{"compound": "gaseous SiCl3(hmds)", "system": "name: (bis(trimethylsilyl)amino)trichlorosilane", "method": "binary-encounter-Bethe (BEB) theory on G0W0 levels//ωB97X-D3(BJ)", "remark": "not checked against measurements", "electron energy at the peak of the ionization cross section [eV]": 69}